Calculated properties

Crystal  Space group  Case  Method  Remark  σ_max of the rigid traction–separation curve [GPa]  Critical opening δc at peak cohesive stress [Å]
BN  F4̄3m  cleavage on the (111) plane, split across an interplanar gap of 1.56 Å, exposing boron on one face and nitrogen on the opposite face  DFT (r2SCAN)  not checked against measurements  100.2  0.5